With B3LYP-D4/C-PCM with no outer waters, we obtain for aqueous [FeBr2(H2O)4]⁺ (octahedral, sextet) a d(Fe–Br) of 2.421 angstrom, a min. Fe–water bond length of 2.111 angstrom and a longest Fe–water bond distance of 2.178 angstrom.